DFT results

Task: estimate the one-shot HSE06 on r2SCAN+rVV10 orbitals and geometries result for a free-standing (010) film of 6 cation layers cut from antipolar orthorhombic (Pbca) Hf0.5Zr0.5O2 (indexed on a 10.0 × 5.2 × 5.1 Å cell, Hf and Zr in alternate planes, with 2 × (O replaced by NH) on each face per 51 Å² cell) (remark: not checked against measurements; sensitive to the arrangement of H; the k-mesh can miss a band edge).
Answer: IP (surface with the higher vacuum level) 7.32 eV, ionization energy (IE) on the side with the lower vacuum energy 7.17 eV, χ (face with higher E_vac) 2.89 eV, lower-vacuum-level-side electron affinity 2.73 eV and computed energy gap (counting any surface states) 4.43 eV